Calculated properties

the gas-phase silylation MoH2(EtCp)2 + SiH4 → MoH(EtCp)2(SiH3) + H2 was studied in r²SCAN-D4//ωB97X-D3(BJ) (remark: not checked against measurements), where its singlet TS enthalpy relative to isolated reactants (T = 298 K) equals 178.1 kJ mol⁻¹.
Within ωB97M-V//ωB97X-D3(BJ), the gas-phase reaction AlH(CH₃)₂ + H₂ → AlH₂(CH₃) + CH₄ (remark: this method missed its lab check on activation energies) is found to have a singlet TS enthalpy relative to isolated reactants (T = 298 K) of 111.3 kJ mol⁻¹.
the gas-phase abstraction Rh(MeCp)(chd) + O → Rh(cyclo[CH2CHCHCHCHCH])(MeCp) + OH (chd: 1,3-cyclohexadiene) was studied in r²SCAN-D4//ωB97X-D3(BJ) (remark: the same calculation in ωB97M-V missed its lab check on activation energies; the saddle lies below the separated products), where its activation enthalpy ΔH‡ at 298 K for the triplet pathway from isolated reactants equals -215.7 kJ mol⁻¹.
Within ωB97M-V//ωB97X-D3(BJ), the gas-phase protolysis TaH2(CH3O)Cp2 + CH3OH → TaH(CH3O)2Cp2 + H2 (remark: this method missed its lab check on activation energies; part of the path wasn't followed, so the barrier may be higher) is found to have a singlet TS enthalpy relative to isolated reactants (T = 298 K) of 85.5 kJ mol⁻¹.
Within CCSD(T)//ωB97X-D3(BJ), the gas-phase reaction NbCl₅ + CH₃SH → Nb(CH₃S)Cl₄ + HCl (remark: the same calculation in ωB97M-V missed its lab check on activation energies; its basis overbinds saddles with such heavy atoms, so the barrier is probably too low) is found to have a singlet TS enthalpy relative to isolated reactants (T = 298 K) of 13.0 kJ mol⁻¹.
the gas-phase protolysis Ta((CH3)3CN)(N(CH3)2)3 + (CH3)2NNH2 → Ta(CH3N(CH3)NH)((CH3)3CN)(N(CH3)2)2 + HN(CH3)2 was studied in ωB97M-V//ωB97X-D3(BJ) (remark: this method missed its lab check on activation energies), where its singlet TS enthalpy relative to isolated reactants (T = 298 K) equals 11.7 kJ mol⁻¹.
Within r²SCAN-D4//ωB97X-D3(BJ), the vapor-phase conversion of TaCl₅ and GeH₄ into TaHCl₄ and GeH₃Cl by exchange of ligands (remark: not checked against measurements) is found to have a singlet TS enthalpy relative to isolated reactants (T = 298 K) of 90.3 kJ mol⁻¹.
Within PW6B95-D3(BJ)//ωB97X-D3(BJ), the gas-phase protolysis Ti(N(CH3)2)2Cl2 + CH3OH → Ti(N(CH3)2)2(CH3O)Cl + HCl (remark: the same calculation in ωB97M-V missed its lab check on activation energies; the saddle lies below the separated products) is found to have a singlet TS enthalpy relative to isolated reactants (T = 298 K) of 16.6 kJ mol⁻¹.
the vapor-phase conversion of MoO₂(CH₃)Br and Al(CH₃)₃ into MoO₂(CH₃)₂ and Al(CH₃)₂Br by exchange of ligands was studied in r²SCAN-D4//ωB97X-D3(BJ) (remark: not checked against measurements; the saddle lies below the separated products; a lower saddle may exist), where its singlet TS enthalpy relative to isolated reactants (T = 298 K) equals -40.9 kJ mol⁻¹.
Within r²SCAN-D4//ωB97X-D3(BJ), the gas-phase reaction MoCl₄ + PH₃ → Mo(PH₂)Cl₃ + HCl (remark: the same calculation in ωB97M-V missed its lab check on activation energies) is found to have an activation enthalpy ΔH‡ at 298 K for the triplet pathway from isolated reactants of 73.6 kJ mol⁻¹.
Within r²SCAN-D4//ωB97X-D3(BJ), the gas-phase ligand exchange PtH2(MeCp)(CH3) + SiH4 → PtH3(MeCp) + SiH3CH3 (remark: not checked against measurements; a far lower saddle may exist) is found to have a singlet TS enthalpy relative to isolated reactants (T = 298 K) of 167.1 kJ mol⁻¹.
the addition RuOF₄(g) + HF(g) → Ru(OH)F₅(g) was studied in PBE0-D3(BJ)//ωB97X-D3(BJ) (remark: not checked against measurements; spin-contaminated), where its singlet TS enthalpy relative to isolated reactants (T = 298 K) equals 145.0 kJ mol⁻¹.
the gas-phase reaction MoOCl₃ + N₂H₄ → MoO(NH₂NH)Cl₂ + HCl was studied in CCSD(T)//ωB97X-D3(BJ) (remark: the same calculation in ωB97M-V missed its lab check on activation energies; its basis overbinds saddles with such heavy atoms, so the barrier is probably too low), where its activation enthalpy at 298 K relative to the separated reactants on the doublet surface equals -29.0 kJ mol⁻¹.
Within ωB97M-V//ωB97X-D3(BJ), the gas-phase protolysis RuCp2 + CH3CH2OH → Ru(CH3CH2O)Cp + CpH (remark: this method missed its lab check on activation energies; the saddle lies below the separated products) is found to have a singlet TS enthalpy relative to isolated reactants (T = 298 K) of 204.8 kJ mol⁻¹.
Within PBE0-D3(BJ)//ωB97X-D3(BJ), the gas-phase reaction SiH₃N(CH₃)₂ + H₂O₂ → SiH₃OOH + HN(CH₃)₂ (remark: the same calculation in ωB97M-V missed its lab check on activation energies) is found to have a singlet TS enthalpy relative to isolated reactants (T = 298 K) of 36.0 kJ mol⁻¹.
the addition OsO₄(g) + GeH₄(g) → OsO₂(GeH₃O)(OH)(g) was studied in PBE0-D3(BJ)//ωB97X-D3(BJ) (remark: not checked against measurements), where its singlet TS enthalpy relative to isolated reactants (T = 298 K) equals 50.4 kJ mol⁻¹.
Within ωB97M-V//ωB97X-D3(BJ), the vapor-phase conversion of CrO₂Cl₂ and SiH(CH₃)₃ into CrH(O)₂Cl and SiCl(CH₃)₃ by exchange of ligands (remark: not checked against measurements) is found to have a singlet TS enthalpy relative to isolated reactants (T = 298 K) of 65.3 kJ mol⁻¹.
Within r²SCAN-D4//ωB97X-D3(BJ), the gas-phase reaction GeCl₂(NH₂)₂ + NH₃ → GeCl(NH₂)₃ + HCl (remark: the same calculation in ωB97M-V missed its lab check on activation energies; the saddle lies below the separated products) is found to have a singlet TS enthalpy relative to isolated reactants (T = 298 K) of 7.9 kJ mol⁻¹.
the formation of PtH(GeH₃)(CH₃)₂(CO)₂ from Pt(CH₃)₂(CO)₂ and GeH₄ by gas-phase oxidative addition was studied in ωB97M-V//ωB97X-D3(BJ) (remark: this method missed its lab check on activation energies), where its singlet TS enthalpy relative to isolated reactants (T = 298 K) equals 81.9 kJ mol⁻¹.
gas-phase silyl group transfer between TaI₅ and SiHCl₃ producing Ta(SiCl₃)I₄ and HI was studied in PW6B95-D3(BJ)//ωB97X-D3(BJ) (remark: not checked against measurements), where its singlet TS enthalpy relative to isolated reactants (T = 298 K) equals 95.1 kJ mol⁻¹.
the gas-phase protonolysis WO₂Cl₂ + (CH₃)₂NNH₂ → WO₂(CH₃N(CH₃)NH)Cl + HCl was studied in r²SCAN-D4//ωB97X-D3(BJ) (remark: the same calculation in ωB97M-V missed its lab check on activation energies; the saddle lies below the separated products), where its singlet TS enthalpy relative to isolated reactants (T = 298 K) equals -0.9 kJ mol⁻¹.
the gas-phase abstraction Ni(tmeda)Cl2 + Cl → Ni(CH3N(CH2)CH2CH2N(CH3)CH3)Cl2 + HCl (tmeda: tetramethylethylenediamine) was studied in PBE0-D3(BJ)//ωB97X-D3(BJ) (remark: the same calculation in ωB97M-V missed its lab check on activation energies; spin-contaminated; part of the path wasn't followed, so the barrier may be higher; a lower saddle may exist), where its activation enthalpy at 298 K relative to the separated reactants on the doublet surface equals 42.1 kJ mol⁻¹.
Within r²SCAN-D4//ωB97X-D3(BJ), the gas-phase abstraction Ir(cod)Cp + H → Ir(cyclo[CH2CH2CHCHCH2CHCHCH])Cp + H2 (cod: 1,5-cyclooctadiene) (remark: the same calculation in ωB97M-V missed its lab check on activation energies) is found to have an activation enthalpy at 298 K relative to the separated reactants on the doublet surface of -16.8 kJ mol⁻¹.
the gas-phase oxidative addition Ir(hfac)(CO)2 + CH3CH2I → Ir(C2H5)(hfac)I(CO)2 (hfac: hexafluoroacetylacetonate) was studied in r²SCAN-D4//ωB97X-D3(BJ) (remark: the same calculation in ωB97M-V missed its lab check on activation energies; backside and radical paths weren't searched), where its singlet TS enthalpy relative to isolated reactants (T = 298 K) equals 129.1 kJ mol⁻¹.